Relaxed structures from a DFT study of CH3CH(CH3)CH3 adsorbed on Al/Ru-terminated RuAl(110)

They can include metastable forms and reference structures, such as a clean host or a free molecule. Learned potentials proposed many of the starting structures, and made any amorphous part.

A slab (Al32C4H10Ru32), relaxed in rev-vdW-DF2 with the first 32 atoms held:
78
Lattice="10.3674 0 0 -3.4558 9.7744 0 0 0 25" pbc="T T F"
Ru 0.864 1.222 6
Al 3.456 1.222 6
Ru 6.048 1.222 6
Al 8.639 1.222 6
Al 0 3.665 6
Ru 2.592 3.665 6
Al 5.184 3.665 6
Ru 7.776 3.665 6
Ru -0.864 6.109 6
Al 1.728 6.109 6
Ru 4.32 6.109 6
Al 6.912 6.109 6
Al -1.728 8.553 6
Ru 0.864 8.553 6
Al 3.456 8.553 6
Ru 6.048 8.553 6
Al 0 0 8.116
Ru 2.592 0 8.116
Al 5.184 0 8.116
Ru 7.776 0 8.116
Ru -0.864 2.444 8.116
Al 1.728 2.444 8.116
Ru 4.32 2.444 8.116
Al 6.912 2.444 8.116
Al -1.728 4.887 8.116
Ru 0.864 4.887 8.116
Al 3.456 4.887 8.116
Ru 6.048 4.887 8.116
Ru -2.592 7.331 8.116
Al 0 7.331 8.116
Ru 2.592 7.331 8.116
Al 5.184 7.331 8.116
Ru 0.858 1.224 10.209
Al 3.451 1.218 10.213
Ru 6.044 1.224 10.211
Al 8.635 1.216 10.212
Al 0.005 3.673 10.223
Ru 2.593 3.664 10.208
Al 5.186 3.671 10.214
Ru 7.779 3.66 10.209
Ru -0.866 6.11 10.208
Al 1.723 6.102 10.222
Ru 4.316 6.114 10.209
Al 6.909 6.103 10.213
Ru 6.052 8.55 10.21
Al -1.723 8.557 10.213
Ru 0.871 8.551 10.208
Al 3.46 8.559 10.213
Ru 2.592 0 12.312
Al 5.181 0.004 12.338
Ru 7.776 0.001 12.312
Al 1.726 2.445 12.328
Ru 4.318 2.444 12.3
Al 6.906 2.445 12.338
Ru 9.493 2.43 12.298
Al -1.726 4.885 12.325
Ru 0.866 4.888 12.341
Al 3.456 4.889 12.325
Ru 6.049 4.888 12.311
Ru -2.593 7.331 12.299
Al 0.002 7.332 12.323
Ru 2.6 7.345 12.298
Al 5.187 7.33 12.337
Al -3.453 9.771 12.338
H 0.828 4.942 14.356
C 0.836 4.966 15.503
H 2.233 6.641 15.494
H -0.329 6.813 15.549
H 1.609 2.928 15.624
H -0.171 3.033 15.593
H 3.017 5.042 15.583
H -1.316 5.33 15.583
C 2.146 5.627 15.918
C -0.376 5.783 15.935
C 0.745 3.517 15.969
H 2.196 5.711 17.016
H -0.417 5.836 17.036
H 0.724 3.476 17.071

A slab (Al32C4H10Ru32), relaxed in rev-vdW-DF2 with the first 32 atoms held:
78
Lattice="10.3674 0 0 -3.4558 9.7744 0 0 0 25" pbc="T T F"
Ru 0.864 1.222 6
Al 3.456 1.222 6
Ru 6.048 1.222 6
Al 8.639 1.222 6
Al 0 3.665 6
Ru 2.592 3.665 6
Al 5.184 3.665 6
Ru 7.776 3.665 6
Ru -0.864 6.109 6
Al 1.728 6.109 6
Ru 4.32 6.109 6
Al 6.912 6.109 6
Al -1.728 8.553 6
Ru 0.864 8.553 6
Al 3.456 8.553 6
Ru 6.048 8.553 6
Al 0 0 8.116
Ru 2.592 0 8.116
Al 5.184 0 8.116
Ru 7.776 0 8.116
Ru -0.864 2.444 8.116
Al 1.728 2.444 8.116
Ru 4.32 2.444 8.116
Al 6.912 2.444 8.116
Al -1.728 4.887 8.116
Ru 0.864 4.887 8.116
Al 3.456 4.887 8.116
Ru 6.048 4.887 8.116
Ru -2.592 7.331 8.116
Al 0 7.331 8.116
Ru 2.592 7.331 8.116
Al 5.184 7.331 8.116
Ru 0.86 1.224 10.21
Al 3.452 1.216 10.214
Ru 6.041 1.223 10.208
Al 8.635 1.218 10.214
Al 0.002 3.671 10.213
Ru 2.595 3.66 10.208
Al 5.188 3.672 10.223
Ru 7.777 3.665 10.208
Ru -0.868 6.114 10.209
Al 1.725 6.104 10.214
Ru 4.318 6.111 10.208
Al 6.906 6.102 10.223
Al -1.724 8.559 10.211
Ru 0.867 8.55 10.211
Al 3.46 8.556 10.213
Ru 6.053 8.551 10.209
Al 10.363 0.005 12.338
Ru -0.863 2.446 12.3
Al 1.726 2.444 12.337
Ru 4.313 2.43 12.3
Al 6.912 2.442 12.323
Ru 0.861 4.886 12.311
Al 3.453 4.887 12.322
Ru 6.045 4.885 12.341
Al 8.635 4.891 12.327
Ru -2.582 7.346 12.298
Al 0.006 7.328 12.338
Ru 2.594 7.332 12.3
Al 5.187 7.329 12.328
Ru -0.866 9.772 12.312
Al 1.729 9.771 12.338
Ru 4.319 9.773 12.311
H 6.024 4.839 14.359
H 5.133 2.777 15.419
H 7.642 3.351 15.549
H 3.923 4.084 15.514
C 5.992 4.782 15.504
H 4.668 6.513 15.618
H 8.152 5.056 15.651
H 6.404 6.916 15.683
C 4.917 3.762 15.864
C 7.377 4.338 15.961
C 5.647 6.182 16
H 4.866 3.636 16.958
H 7.402 4.264 17.061
H 5.602 6.191 17.101

A slab (Al32C4H10Ru32), relaxed in rev-vdW-DF2 with the first 32 atoms held:
78
Lattice="10.3674 0 0 -3.4558 9.7744 0 0 0 25" pbc="T T F"
Ru 0.864 1.222 6
Al 3.456 1.222 6
Ru 6.048 1.222 6
Al 8.639 1.222 6
Al 0 3.665 6
Ru 2.592 3.665 6
Al 5.184 3.665 6
Ru 7.776 3.665 6
Ru -0.864 6.109 6
Al 1.728 6.109 6
Ru 4.32 6.109 6
Al 6.912 6.109 6
Al -1.728 8.553 6
Ru 0.864 8.553 6
Al 3.456 8.553 6
Ru 6.048 8.553 6
Al 0 0 8.116
Ru 2.592 0 8.116
Al 5.184 0 8.116
Ru 7.776 0 8.116
Ru -0.864 2.444 8.116
Al 1.728 2.444 8.116
Ru 4.32 2.444 8.116
Al 6.912 2.444 8.116
Al -1.728 4.887 8.116
Ru 0.864 4.887 8.116
Al 3.456 4.887 8.116
Ru 6.048 4.887 8.116
Ru -2.592 7.331 8.116
Al 0 7.331 8.116
Ru 2.592 7.331 8.116
Al 5.184 7.331 8.116
Ru 0.86 1.224 10.21
Al 3.452 1.216 10.213
Ru 6.041 1.223 10.209
Al 8.635 1.218 10.213
Al 0.002 3.671 10.213
Ru 2.595 3.66 10.209
Al 5.189 3.672 10.223
Ru 7.777 3.664 10.208
Ru -0.868 6.115 10.209
Al 1.726 6.104 10.213
Ru 4.319 6.11 10.208
Al 6.907 6.102 10.223
Al -1.724 8.559 10.212
Ru 0.867 8.55 10.211
Al 3.46 8.556 10.213
Ru 6.054 8.551 10.209
Ru 7.775 -0.001 12.311
Al 10.364 0.004 12.338
Ru -0.863 2.444 12.299
Al 1.725 2.445 12.337
Ru 4.312 2.429 12.299
Al 6.911 2.443 12.324
Al -1.73 4.89 12.326
Ru 0.863 4.887 12.311
Al 3.456 4.886 12.324
Ru 6.046 4.887 12.341
Ru -2.581 7.345 12.298
Al 0.005 7.329 12.338
Ru 2.593 7.33 12.3
Al 5.186 7.33 12.327
Ru -0.865 9.773 12.312
Al 1.73 9.77 12.338
H 6.071 4.849 14.357
H 4.79 3.033 15.46
H 7.364 3.068 15.547
C 6.051 4.813 15.503
H 3.882 4.564 15.561
H 8.224 4.627 15.607
H 5.117 6.783 15.625
H 6.9 6.818 15.629
C 4.793 4.045 15.897
C 7.321 4.094 15.944
C 6.019 6.26 15.983
H 4.74 3.942 16.994
H 7.353 4.034 17.044
H 6.014 6.292 17.085

A slab (Al32C4H10Ru32), relaxed in rev-vdW-DF2 with the first 32 atoms held:
78
Lattice="10.3674 0 0 -3.4558 9.7744 0 0 0 25" pbc="T T F"
Ru 0.864 1.222 6
Al 3.456 1.222 6
Ru 6.048 1.222 6
Al 8.639 1.222 6
Al 0 3.665 6
Ru 2.592 3.665 6
Al 5.184 3.665 6
Ru 7.776 3.665 6
Ru -0.864 6.109 6
Al 1.728 6.109 6
Ru 4.32 6.109 6
Al 6.912 6.109 6
Al -1.728 8.553 6
Ru 0.864 8.553 6
Al 3.456 8.553 6
Ru 6.048 8.553 6
Al 0 0 8.116
Ru 2.592 0 8.116
Al 5.184 0 8.116
Ru 7.776 0 8.116
Ru -0.864 2.444 8.116
Al 1.728 2.444 8.116
Ru 4.32 2.444 8.116
Al 6.912 2.444 8.116
Al -1.728 4.887 8.116
Ru 0.864 4.887 8.116
Al 3.456 4.887 8.116
Ru 6.048 4.887 8.116
Ru -2.592 7.331 8.116
Al 0 7.331 8.116
Ru 2.592 7.331 8.116
Al 5.184 7.331 8.116
Ru 0.858 1.224 10.209
Al 3.451 1.218 10.213
Ru 6.044 1.224 10.21
Al 8.635 1.216 10.211
Al 0.005 3.673 10.223
Ru 2.593 3.664 10.208
Al 5.186 3.671 10.214
Ru 7.779 3.66 10.21
Ru -0.866 6.11 10.208
Al 1.723 6.102 10.223
Ru 4.316 6.115 10.208
Al 6.909 6.104 10.213
Al -1.724 8.556 10.214
Ru 0.87 8.551 10.209
Al 3.46 8.558 10.214
Ru 6.051 8.55 10.211
Ru 2.593 0.003 12.311
Al 5.183 0.002 12.337
Ru 7.777 0.002 12.312
Al 1.723 2.446 12.327
Ru 4.319 2.442 12.299
Al 6.906 2.446 12.338
Ru 9.493 2.429 12.298
Al -1.725 4.885 12.329
Ru 0.865 4.89 12.342
Al 3.458 4.887 12.322
Ru 6.049 4.888 12.311
Ru -2.592 7.329 12.3
Al -0.001 7.333 12.323
Ru 2.602 7.342 12.3
Al 5.188 7.33 12.338
Al -3.451 9.77 12.338
H 0.918 4.909 14.361
H 2.496 6.516 15.404
H 2.918 3.975 15.537
C 0.968 4.961 15.505
H 0.83 7.14 15.523
H 1.534 2.857 15.646
H -1.135 5.529 15.636
H -0.849 3.771 15.698
C 1.508 6.341 15.862
C 1.907 3.847 15.955
C -0.454 4.749 16.012
H 1.62 6.433 16.955
H 1.992 3.85 17.054
H -0.471 4.787 17.114

A slab (Al32C4H10Ru32), relaxed in rev-vdW-DF2 with the first 32 atoms held:
78
Lattice="10.3674 0 0 -3.4558 9.7744 0 0 0 25" pbc="T T F"
Ru 0.864 1.222 6
Al 3.456 1.222 6
Ru 6.048 1.222 6
Al 8.639 1.222 6
Al 0 3.665 6
Ru 2.592 3.665 6
Al 5.184 3.665 6
Ru 7.776 3.665 6
Ru -0.864 6.109 6
Al 1.728 6.109 6
Ru 4.32 6.109 6
Al 6.912 6.109 6
Al -1.728 8.553 6
Ru 0.864 8.553 6
Al 3.456 8.553 6
Ru 6.048 8.553 6
Al 0 0 8.116
Ru 2.592 0 8.116
Al 5.184 0 8.116
Ru 7.776 0 8.116
Ru -0.864 2.444 8.116
Al 1.728 2.444 8.116
Ru 4.32 2.444 8.116
Al 6.912 2.444 8.116
Al -1.728 4.887 8.116
Ru 0.864 4.887 8.116
Al 3.456 4.887 8.116
Ru 6.048 4.887 8.116
Ru -2.592 7.331 8.116
Al 0 7.331 8.116
Ru 2.592 7.331 8.116
Al 5.184 7.331 8.116
Ru 0.867 1.219 10.211
Al 3.46 1.226 10.214
Ru 6.054 1.22 10.209
Al 8.643 1.228 10.213
Al -0.005 3.659 10.212
Ru 2.585 3.667 10.209
Al 5.179 3.661 10.213
Ru 7.772 3.668 10.21
Ru -0.86 6.104 10.21
Al 1.733 6.116 10.223
Ru 4.321 6.108 10.208
Al 6.914 6.115 10.213
Al -1.73 8.547 10.213
Al 3.451 8.546 10.223
Ru 0.862 8.553 10.208
Ru 6.044 8.558 10.208
Al 0.004 -0.001 12.338
Al 5.184 0.001 12.323
Ru 7.786 0.011 12.3
Ru -0.863 2.445 12.312
Al 1.732 2.439 12.338
Ru 4.32 2.446 12.311
Al 6.91 2.446 12.337
Ru 0.854 4.873 12.298
Al 3.451 4.889 12.326
Ru 6.047 4.886 12.299
Al 8.634 4.889 12.338
Ru -2.591 7.332 12.312
Al 0.002 7.328 12.328
Ru 2.592 7.333 12.342
Al 5.185 7.331 12.323
Ru -0.863 9.773 12.3
H 2.643 7.34 14.358
H 4.125 9.018 15.429
H 4.684 6.505 15.535
C 2.683 7.382 15.504
H 2.426 9.55 15.538
H 3.364 5.312 15.631
H 0.553 7.835 15.634
H 0.931 6.093 15.665
C 3.68 6.318 15.948
C 3.144 8.787 15.877
C 1.272 7.085 15.999
H 3.761 6.317 17.048
H 3.24 8.875 16.972
H 1.248 7.101 17.102
